{"compound": "Y2Cu6Al", "space_group": "P-3m1", "system": "(11-20) surface, 10.7 Å film", "method": "PET-OMat-S (machine-learned potential)", "surface energy per unit area [J/m^2]": 1.32}